Computed values

## aqueous [Nb(C4H4O6)(OH)3(H2O)], distorted octahedral, singlet, ligand bound by 1 alcohol O and 1 carboxyl O, protonated at alcohol O and carboxyl O; ligand, in any protonation state: L-tartrate
B3LYP-D4/C-PCM with no outer waters results
bond length from Nb to the ligand's alcohol O: 1.944 Å
Nb–O(carboxyl) bond length: 2.126 Å
length of the shortest Nb–OH bond: 1.905 Å
largest Nb–O(hydroxido) bond distance: 1.913 Å
Nb–O(water) bond distance: 2.321 Å